Simulation summary

With r2SCAN, we obtain for scheelite ZrGeO4 a density of 6.02 g/cm³, an energy above competing phases of -15 meV/atom and a cohesive energy of 6.29 eV/atom.
With PBE saddles and defect formation energies, linear in coverage, we obtain for 200 nm grain size Ag–1% Zr with Σ5(310) CSL boundaries an activation energy of silver at the annealed coverage of 0.914 eV.
With r2SCAN, we obtain for SiC: 4H-SiC with 3 C and 1 O added, and 2 Si removed, structure 93a7b8 an energy from the start of -7.57 eV.
Calculations on InTe2 in R-3m, #166 with r2SCAN+rVV10 yield a volume of 36.1 Å³/atom.